First-principles data

Fr$_2$Rb$_2$CuAg$_3$Te$_4$ (Cm, #8) was studied in PBEsol, where its hole effective mass m$_h$* harmonically averaged over directions equals 0.110 m_0, its Hill shear modulus equals 15.72 GPa, its E$_{VRH}$ equals 39.77 GPa, its maximum zone-centre phonon frequency ω$_{max}$ of the modelled cell equals 167.6 cm⁻¹, its mixing enthalpy with respect to P$\bar{3}$m1 FrRbAg$_2$Te$_2$ and P$\bar{3}$m1 FrRbCu$_2$Te$_2$ equals 9.093 meV/atom and its Poisson's ratio ν$_H$ in the Hill approximation equals 0.265.
Within r²SCAN, YIn$_6$GaN$_8$ (P3m1, #156) is found to have a hole effective mass m$_h$* harmonically averaged over directions of 0.320 m_0.
ordered Ba$_{1.5}$Sr$_{1.5}$OS$_2$ (Cm, #8) was studied in r²SCAN+D3(BJ), where its hole effective mass m$_h$* harmonically averaged over directions equals 0.756 m_0 and its mixing enthalpy with respect to P$\bar{3}$m1 Ba$_3$OS$_2$ and P$\bar{3}$m1 Sr$_3$OS$_2$ equals 22.09 meV/atom.
Within SCAN, NaFeO$_6$Br (P312, #149) is found to have a hole effective mass m$_h$* harmonically averaged over directions of 1.902 m_0 and a largest atomic spin magnetic moment of 1.665 Bohr magnetons.
Cs$_2$CaMgF$_6$ (Fm$\bar{3}$m, #225) was studied in LDA (remark: doubtful), where its hole effective mass m$_h$* harmonically averaged over directions equals 1.893 m_0.
Ag$_3$TaSe$_2$Te$_2$ (Cmm2, #35) was studied in MS2, where its hole effective mass m$_h$* harmonically averaged over directions equals 0.514 m_0.
CsRbAgCl$_7$ (I$\bar{4}$m2, #119) was studied in TM, where its hole effective mass m$_h$* harmonically averaged over directions equals 0.625 m_0.
Li3H2F (P-3m1) was studied in PBEsol, where its hole effective mass m$_h$* harmonically averaged over directions equals 0.999 m_0, its Hill shear modulus equals 45.72 GPa, its E$_{VRH}$ equals 103.3 GPa, its c$_{11}$ equals 112.6 GPa and its c$_{12}$ equals 16.55 GPa.